DFT results

HSE06 hybrid DFT gives AgCr3O8 [C2/m] a maximum local magnetic moment of 2.38 μ_B, a magnetic polarization J of 0.00 T and an energy change from FM to the most stable non-FM ordering of -5 meV per magnetic atom.
r2SCANh predicts that Ag16Hg7PdGe8S32 [P1, No. 1] (remark: the magnetic order is undecided) has a maximum local magnetic moment of 0.87 μ_B and a magnetic polarization J of 0.02 T.
r2SCAN+rVV10 gives CrB-type ScGa (remark: the magnetic order is undecided) a maximum local magnetic moment of 0.10 μ_B, a magnetic polarization J of 0.06 T, an unsigned degree of spin polarisation at E_F of 23 % and an energy change from FM to the most stable non-FM ordering of 2 meV per magnetic atom.
r2SCAN+U predicts that Dy2FeAsO7 [Imma, No. 74] (remark: 4f moments left out) has a maximum local magnetic moment of 3.99 μ_B, a magnetic polarization J of 0.00 T and an energy change from FM to the most stable non-FM ordering of -62 meV per magnetic atom.
r2SCAN meta-GGA predicts that Sr11Mg2Si10 [C2/m, No. 12] (remark: the magnetic order is undecided) has a maximum local magnetic moment of 0.11 μ_B, a magnetic polarization J of 0.02 T and an unsigned degree of spin polarisation at E_F of 22 %.
r2SCAN meta-GGA gives TaAg8Ge7Si8P24 [Cm] a maximum local magnetic moment of 0.42 μ_B, a magnetic polarization J of 0.00 T and an energy change from FM to the most stable non-FM ordering of -5 meV per magnetic atom.
r2SCAN+U gives Ti15VO24 [P1, No. 1] (remark: the magnetic order is undecided) a maximum local magnetic moment of 2.04 μ_B, a magnetic polarization J of 0.00 T and an energy change from FM to the most stable non-FM ordering of -5 meV per magnetic atom.
r2SCAN+U predicts that Li23AgMn4Cl32 [C2/m] (remark: the magnetic order is undecided) has a maximum local magnetic moment of 4.48 μ_B, a magnetic polarization J of 0.00 T and an energy change from FM to the most stable non-FM ordering of -1 meV per magnetic atom.
r2SCAN+rVV10 gives IrCd7In16Ge8As32 [Fmm2, No. 42] a maximum local magnetic moment of 0.30 μ_B, a magnetic polarization J of 0.00 T, an unsigned degree of spin polarisation at E_F of 0.00 % and an energy change from FM to the most stable non-FM ordering of -14 meV per magnetic atom.
r2SCAN meta-GGA predicts that BaRhO3 [C2/m, No. 12] has a maximum local magnetic moment of 0.59 μ_B, a magnetic polarization J of 0.17 T, an unsigned degree of spin polarisation at E_F of 100 % and an energy change from FM to the most stable non-FM ordering of 14 meV per magnetic atom.
r2SCAN meta-GGA predicts that Ti8O9 [C2/m, No. 12] has a maximum local magnetic moment of 0.70 μ_B, a magnetic polarization J of 0.00 T and an unsigned degree of spin polarisation at E_F of 0.00 %.
HSE06 hybrid DFT predicts that SrMnGe2O6 [C2/c] has a maximum local magnetic moment of 4.26 μ_B, a magnetic polarization J of 0.00 T and an energy change from FM to the most stable non-FM ordering of -4 meV per magnetic atom.